Calculated properties

ωB97X-D3(BJ) predicts that the prereaction complex for gas-phase formation of NiClI and HCl from NiCl2 and HI by protonolysis (spin triplet) has a r(Ni–Cl) of the scissile bond of 2.12 Å, a MBO(Ni–Cl) for the bond broken during the reaction of 1.01, a r(H–I) of the scissile bond of 1.61 Å, a MBO(H–I) for the bond broken during the reaction of 0.96, a Ni–I distance (bond formed in the reaction) of 2.63 Å and a MBO(Ni–I) for the bond formed during the reaction of 0.52.